First-principles data

Cs$_3$Rb$_4$NaI$_8$ (R$\bar{3}$m, No. 166) | r²SCAN+rVV10 | E$_f$: -1.67 eV/atom